Crystal & Space group & Method & Formation energy [eV per atom] \\
\hline
Mg2Cd3ZnS6 & P-4m2 & PET-MAD-S 1.6 (machine-learned potential) & -1.14 \\